Calculated properties

compound	theory	remark	activation energy of diffusion, E_a, with any defect formation energy included [eV]
bulk diffusion of Al in fcc Ir	RPBE	the same calculation in r2SCAN missed its lab check	3.85
Pd diffusion in bulk fcc Rh	GGA-PBEsol	the same calculation in r2SCAN missed its lab check	3.94